compound  space group  case  functional  remark  ²⁷Al isotropic hyperfine coupling constant [MHz]  ²⁷Al anisotropic hyperfine constant b (A∥ = a + 2b) [MHz]
wurtzite AlN  P63mc  C on N's site next to S on N's site, charge +1, spin 1/2, about Cs symmetry, nucleus: Al with 2 N at 1.84 Å, 1 C at 1.94 Å and 1 S at 2.30 Å, 1.94 Å from the atom with the most spin  DD-PBE0 on HSE06 geometries  the isotropic part lacks core polarization  39.0  9.20